Computed values

At the r2SCAN meta-GGA level, a neutral Ga-on-Mn antisite in Mn2IrCo2PtGa2 (P-4m2) (32-atom cell, from the pure elements) shows a ΔEf of 0.33 eV.
According to GGA-PBEsol, the Nb_Ti defect in BaTiS4 (C2/c, No. 15) (1/8 substitution) has a total spin magnetic moment of the cell of 1 μ_B and a maximum atom-resolved spin moment of 0.327 μ_B.
According to r2SCAN meta-GGA, Zr substituting for Ti in TiBiAl2O6 (R3) (1 in 4) (remark: doubtful) has a D(E) averaged from about 0.4 eV below to about 0.4 eV above EF of 0.144 states/eV per atom.
According to MACE-MPA-0 (machine-learned potential), Ni9HfTi8 (P31m) has a bulk modulus B of 135 GPa.
According to r2SCAN meta-GGA, the (100) surface of Sr2CoPtO6 (I4/m) (7.9 Å film) has a D(E) averaged from about 0.2 eV below to about 0.2 eV above EF of 0.423 states/eV per atom, a near-EF spin polarization of -57.86 % and a maximum atom-resolved spin moment of 2.647 μ_B.
At the r2SCAN meta-GGA level, the Ce_Sr defect (4-fold site) in strontium hafnate (Cmcm, No. 63) (1/8 substitution) shows a substitutional energy of 1.09 eV.
According to HSE06 hybrid DFT, a (100)-oriented surface of BaAg2SnS2Se2 (C2, No. 5) (8.2 Å thick film) has a mean NN distance of 2.558 Å, a height difference between the highest and lowest nuclei in the film of 7.294 Å and a closest atom–atom distance of 2.391 Å.
At the BEEF-vdW level, a (11-20)-oriented surface of CaNiO3 (R-3c, No. 167) (10.6 Å thick film) shows a D(E) averaged from about 0.2 eV below to about 0.2 eV above EF of 0.611 states/eV per atom.
At the DFT-LDA level, a (100)-oriented surface of MnZrS3 (P21/m, No. 11) (13.9 Å thick film) (remark: doubtful: it includes the strain energy of another functional's geometry) shows an E_surf of 1.14 J m⁻².
According to HSE06 hybrid DFT, the Vac_La× defect in La4Te7 (Cmm2, No. 35) (supercell of 33 atoms) has a D(E) averaged from about 0.4 eV below to about 0.4 eV above EF of 0.240 states/eV per atom.
According to GGA-PBEsol, PdAgS4 (P2/c, No. 13) has a volume per atom of 18.6 Å^3/atom.
At the PBEsol+DMFT level, PdNi4S8 (F-43m, No. 216) shows a computed Eg of 0.00 eV.
According to GGA-PBEsol, CuZnOS (P3m1, No. 156) has a volume per atom of 14.2 Å^3/atom.
At the r2SCAN meta-GGA level, a (11-20)-oriented surface of TaSn2 (P6222, No. 180) (11.6 Å thick film) shows a computed Eg of 0.00 eV.
According to SevenNet-l3i5 (machine-learned potential), W3PN2 (P-62c, No. 190) has a Debye temperature from elastic constants of 418.6 K.
At the GGA-PBEsol level, CaZrO3 (Cmcm) shows a hole eff. mass (directional harmonic avg.) of 0.951 m_0, a Voigt–Reuss–Hill shear modulus of 68.25 GPa, a Young's modulus (Voigt–Reuss–Hill average) of 176.9 GPa, an isotropic Poisson ratio (VRH) of 0.296 and a polycrystalline longitudinal sound velocity of 7.017 km s⁻¹. Experiment gives CaZrO3 (Pnma) a Young's modulus of 180 GPa (ceramic).